At the MACE-MPA-0 (machine-learned potential) level, Sr on the Ca site (Sr_Ca) in rhombohedral Ca2 Ni3 Pt1 [No. 166] (1 of 8 replaced) shows a ΔE_sub of 0.57 eV.
At the optB88-vdW level, Ga on the In site (Ga_In) in rhombohedral Al4 In1 P3 Sb2 [No. 160] (1 of 4 replaced) (remark: doubtful: it includes the strain energy of another functional's geometry) shows a ΔE_sub of -0.24 eV.
At the PBEsol level, Mo substituting for Hf (site 3 of 5) in Hf5ZrC3N3 [P3m1] (1 in 15) shows a ΔE_sub of 2.03 eV.
At the r²SCAN+rVV10 level, Si on the Al site (Si_Al) (next to 9 Al and 3 Cu) in trigonal Al4 Co1 Cu1 [No. 156] (1 of 16 replaced) (remark: doubtful: it includes the strain energy of another functional's geometry) shows a ΔE_sub of 0.54 eV.